DFT results

The (001) surface of FeB (Pnma) (7.9 Å film) was studied in PBE, where its D(E) averaged from about 0.2 eV below to about 0.2 eV above EF equals 0.650 states/eV per atom, its near-EF spin polarization equals -42.14 % and its highest spin moment of any atom equals 1.891 Bohr magnetons.
the (001) CrB-type calcium monosilicide surface (7.7 Å thin film) was studied in LDA, where its D(E) averaged from about 0.2 eV below to about 0.2 eV above EF equals 0.508 states/eV per atom.
Within PBEsol, a (110) surface slab of HfCd (film thickness ~9 Å, {100}-oriented with respect to the parent cubic axes, Ga in place of the outermost Cd) is found to have a D(E) averaged from about 0.2 eV below to about 0.2 eV above EF of 0.880 states/eV per atom.
FeB-type YNi (Pnma) was studied in PBEsol, where its D(E) averaged from about 0.2 eV below to about 0.2 eV above EF equals 0.741 states/eV per atom.